When the initial uptake of RuO4 with no inhibitor on bare Ru(0001) versus amorphous Si2N2O with 1.7 NH2, 3.4 OH and 3.4 NH per nm² (precursor at 10 Pa) is calculated with transition-state theory on r²SCAN+rVV10 (no better than guessing on published processes) (remark: this method missed its lab check on sticking probabilities; first steps on ideal surfaces, not a film's selectivity; one patch of a glass that a learned potential made; the limits are for a further step that takes 1 s or no time; the slab has a lower form; this approach missed its lab check on selectivity; uptake on Ru(0001) may be too high), the lower limit of the common logarithm of the Ru(0001)-to-Si2N2O uptake-rate ratio at 150 °C is 9.5, the lower limit of the common logarithm of the Ru(0001)-to-Si2N2O uptake-rate ratio at 250 °C is 8.4, the lower limit of the common logarithm of the Ru(0001)-to-Si2N2O uptake-rate ratio at 350 °C is 7.6, the upper limit of log10(R_Ru(0001)/R_Si2N2O) for uptake at 150 °C is 19.5, the upper limit of log10(R_Ru(0001)/R_Si2N2O) for uptake at 250 °C is 19.0 and the upper limit of log10(R_Ru(0001)/R_Si2N2O) for uptake at 350 °C is 18.7.